DFT results

Task: estimate the DFT-HSE06 result for the point defect Mg_Zn (site 1 of 2) in Au₈AgZn₅ (I-4, tetragonal) (sublattice concentration 1/10).
Answer: substitution energy -0.50 eV